First-principles data

ωB97X-D3(BJ) predicts that the gas-phase ligand exchange between Hf(N(CH₃)₂)4 and BCl₃ giving Hf(N(CH₃)₂)3Cl and BCl₂N(CH₃)₂ has a distance between the newly bonded Hf and Cl atoms in the first product of 2.41 Å, a Mayer's bond order for the new hafnium-chlorine bond in the first-listed product of 1.01, a partial atomic charge (Hirshfeld) on Hf in product 1 of 0.65 e, a d(B–N) of the new bond in the second product of 1.39 Å, a B–N Mayer bond order in the second product (new bond) of 1.48 and a Hirshfeld atomic charge of B in the second reaction product of 0.16 e.